Simulation summary

When monoclinic Ca2PtRhO6 (C2/m, monoclinic) is calculated with DFT-r2SCAN, the cohesive energy Ec including the spin-orbit interaction is 5.03 eV atom⁻¹.
When rhombohedral CuTaF6 (R-3, rhombohedral) is calculated with DFT-r2SCAN, the cohesive energy Ec including the spin-orbit interaction is 4.99 eV atom⁻¹.